DFT results

reaction Ru(dmpd)2* → Ru(dmpd)* + dmpd* on Ru(0001) precovered with 5.0 O per nm², 1.59 nm² cell, dmpd: 2,4-dimethylpentadienyl by rev-vdW-DF2 (remark: this method missed its lab check on clean surfaces' barriers; any barrier to entering the layer is left out; DFT didn't follow the whole path) → transition-state energy referenced to the vapor-phase reactant -0.68 eV
the reaction (CH3)3CNH2* → CH3C(CH2)(CH3)NH2* + H* on Ir(111) precovered with 6.8 Cl per nm², 1.03 nm² cell by RPBE//rev-vdW-DF2 (remark: any barrier to entering the layer is left out) → transition-state energy referenced to the vapor-phase reactant 1.13 eV
step Rh(acac)(CO)₂* → Rh(CH₃C(O)CHC(CH₂)O)(CO)₂* + H* on the (111) surface of rhodium precovered with 11.4 Al atoms per square nanometre, 1.57 nm² cell, acac: acetylacetonate by r2SCAN+rVV10//rev-vdW-DF2 (remark: the same calculation in rev-vdW-DF2 missed its lab check on clean surfaces' barriers; the layer has a lower arrangement that the search missed; the surface itself rearranges; the search may have missed a lower arrangement of the layer; the slab's lower magnetic state isn't used; further bonds break past the saddle) → transition-state energy referenced to the vapor-phase reactant -3.31 eV
HCOOH* dissociation to HCO* + OH* on Mo(321) with 1.8 acac/nm² preadsorbed, 1.67 nm² cell, acac: acetylacetonate by r2SCAN+rVV10//rev-vdW-DF2 (remark: the same calculation in rev-vdW-DF2 missed its lab check on clean surfaces' barriers; the layer has a lower arrangement that the search missed; any barrier to entering the layer is left out) → transition-state energy referenced to the vapor-phase reactant -1.76 eV